Calculated properties

crystal & case & functional & remark & ¹⁷O NMR quadrupolar coupling parameter C_Q [MHz] \\
\hline
reduced-density amorphous InGaZnO$_4$ (ρ = 5.24 g cm⁻³) & O atom (bonded to 1 In, 1 Ga and 1 Zn at 1.87 to 2.11 Å), quenched, defect-free, sample ID 4 & HSE06 on r2SCAN geometries & such values missed their lab check; a learned potential made the glass & 4.56 \\